Simulation summary

Within SevenNet-l3i5 (machine-learned potential), Pb₂MgS₂Se (P3̄m1, trigonal) (ε_biax = +1% in the (0001) plane) (remark: without LO-TO splitting) is found to have a highest optical phonon frequency at Γ of 233 1/cm.